## C2/m Ni3Sn4(001) on F-43m ZnSe(100)
r²SCAN+rVV10 with HSE06 band edges results
remark: this method failed a lab check: a barrier's change between two metals on one substrate
Ec − EF at the interface: 1.10 eV
EF − Ev at the interface: 1.24 eV

## V(110)/SrHfO3(001) stack
r²SCAN+rVV10 with HSE06 band edges results
Ec − EF at the interface: 1.06 eV

## Ibam Ti6Ge5(010) on P63mc AlN(10-10)
r²SCAN+rVV10 with HSE06 band edges results
remark: this method failed a lab check: a barrier's change between two metals on one substrate
Ec − EF at the interface: 2.50 eV
EF − Ev at the interface: 3.15 eV

## tetragonal MoSi2(110)/trigonal Pr2O2S(0001)
r²SCAN+rVV10 with HSE06 band edges results
remark: this method failed a lab check: a barrier's change between two metals on one substrate; 4f levels left out
Ec − EF at the interface: 1.11 eV
EF − Ev at the interface: 2.77 eV

## TiN(001)/Ta2O5(100) stack
r²SCAN+rVV10 with HSE06 band edges results
Ec − EF at the interface: 0.433 eV

## cubic Nb3Pt(100)/orthorhombic Sb2S3(100)
r²SCAN+rVV10 with HSE06 band edges results
remark: this method failed a lab check: a barrier's change between two metals on one substrate
Ec − EF at the interface: 0.621 eV
EF − Ev at the interface: 1.16 eV

## monolayer arsenene on Al(110)
r²SCAN+rVV10 with HSE06 band edges results
remark: this method failed a lab check: a barrier's change between two contacts, against spectra
Ec − EF at the interface: 0.623 eV
EF − Ev at the interface: 1.48 eV

## P-3m1 Zr5Te6(10-10) on P63/mmc YSF(0001)
r²SCAN+rVV10 with HSE06 band edges results
remark: this method failed a lab check: a barrier's change between two metals on one substrate
Ec − EF at the interface: 0.276 eV
EF − Ev at the interface: 3.26 eV